First-principles data

## MoReS3Se (space group Cm), neutral Mo-on-Re antisite (next to 6 S), 24-atom cell
HISS results
density of states N(E) averaged over approximately EF ± 0.4 eV: 0.266 states/eV per atom